Computed values

a learned potential, Reuss's bound at 300 K, on a structure that the potential relaxed and DFT didn't predicts that YK3B2O6 (Pbcn) has a bulk modulus in the Reuss approximation at 300 K computed with a machine-learned force field of 64.1 GPa.

r2SCAN+D4 predicts that C3SeCl (P2/c) has a calculated band gap of 1.62 eV.

r2SCAN predicts that antiperovskite InMn3N (Pm-3m) has an rms Fermi velocity of 4.31 10⁵ m/s and a majority-minus-minority spin difference in the squared Drude plasma frequency Δ(ω_p²) of 3.4 eV².

r2SCAN+D4 predicts that Ti2HfSe2S4 (Cm) has a total magnetic moment per atom of 0.00 μB/atom.

r2SCAN+rVV10 gives BiB3S6 (Cc) a calculated band gap of 2.41 eV.

r2SCAN predicts that PdMg3Sr (P4/mbm) has a formation energy of -0.29 eV atom⁻¹.

r2SCAN+rVV10 gives CsAsOF4 (P21/c) a formation energy of -2.50 eV atom⁻¹.

HSE06 predicts that Pr3LiNa2Cl12 (P1) (remark: 4f levels left out) has a calculated band gap of 5.74 eV.